## MgBe3TeSe3 in Pmn21
derived from a search for surface states (r2SCAN) results
remark: may differ on a face or cut of like energy
semilocal E_g(surface)/E_g(bulk): 99 %

## CdZnBe2Te4 in Pc
derived from a search for surface states (r2SCAN+rVV10) results
remark: may differ on a face or cut of like energy
semilocal E_g(surface)/E_g(bulk): 99 %

## InAl2As3 in Cmc21
derived from a search for surface states (r2SCAN) results
remark: may differ on a face or cut of like energy
semilocal E_g(surface)/E_g(bulk): 97 %

## AgCuMgSiTe3Se in P1
derived from a search for surface states (r2SCAN+rVV10) results
remark: may differ on a face or cut of like energy; a learned potential puts a cut that couldn't be used 0.06 J/m² lower
semilocal E_g(surface)/E_g(bulk): 60 %

## Al4Ge3O12 in C2/m
derived from a search for surface states (r2SCAN) results
semilocal E_g(surface)/E_g(bulk): 73 %

## InAlO3 in C2/m
derived from a search for surface states (r2SCAN) results
semilocal E_g(surface)/E_g(bulk): 98 %

## SrBePH in P3m1
derived from a search for surface states (r2SCAN) results
semilocal E_g(surface)/E_g(bulk): 82 %

## BeB12N2 in R-3m
derived from a search for surface states (r2SCAN+rVV10) results
remark: may differ on a face or cut of like energy; the crystal distorts in a learned potential
semilocal E_g(surface)/E_g(bulk): 17 %